## rhombohedral In$_{6}$GaSb$_{7}$ (R3, #146)
DFT-PBEsol results
bulk modulus: 44 GPa

## cubic ScRuCuSn (F$\bar{4}$3m, #216)
PET-OMat-S (machine-learned potential) results
bulk modulus: 130 GPa

## cubic Ir$_{2}$ZnGa (Fm$\bar{3}$m, #225)
vdW-DF-cx results
bulk modulus: 234 GPa

## B2 CoAl (Pm-3m)
PET-OMat-S (machine-learned potential) results
bulk modulus: 176 GPa
experimental value: bulk modulus = 162 GPa (CsCl type)

## monoclinic Ta$_{2}$Mo$_{5}$ (C2/m, #12), with the lattice vectors of V$_{2}$Mo$_{5}$
DFT-HSE06 results
bulk modulus: 376 GPa

## monoclinic LiIn$_{2}$Se$_{3}$I (Cm, #8)
PET-OMAD-S (machine-learned potential) results
bulk modulus: 21 GPa

## YPd (Cmcm), on the lattice of YCu
DFT-HSE06 results
bulk modulus: 93 GPa

## Cs2InCl5 (P4/mmm)
DFT-PBEsol results
bulk modulus: 12 GPa

## rhombohedral Na$_{3}$Ag$_{3}$As$_{2}$ (R$\bar{3}$m, #166)
PET-OMat-S (machine-learned potential) results
bulk modulus: 30 GPa

## triclinic AlSeF (P$\bar{1}$, #2), with the lattice vectors of AlTeF
rev-vdW-DF2 results
bulk modulus: 7 GPa

## rhombohedral InTlCl$_{6}$ (R$\bar{3}$, #148)
SevenNet-0 (machine-learned potential) results
bulk modulus: 13 GPa

## hexagonal Nb$_{2}$Mn$_{3}$Pd (P6$_{3}$/mmc, #194)
PET-OMat-S (machine-learned potential) results
bulk modulus: 186 GPa

## orthorhombic Cu$_{5}$Ni$_{3}$ (Cmmm, #65)
SevenNet-0 (machine-learned potential) results
bulk modulus: 159 GPa

## tetragonal Fe$_{7}$Au$_{9}$ (I4/mmm, #139)
EAM (force field) results
remark: not the ground state; doubtful: it relaxed to a cell whose proportions differ from the given one's by over 8%
bulk modulus: 168 GPa

## tetragonal Li (I4/mmm, #139)
PET-OMat-S (machine-learned potential) results
remark: doubtful
bulk modulus: 16 GPa
experimental value: Li (Im-3m): bulk modulus = 11.5 GPa (compressibility)

## SrB2O3F2 (P31m)
DFT-HSE06 results
bulk modulus: 86 GPa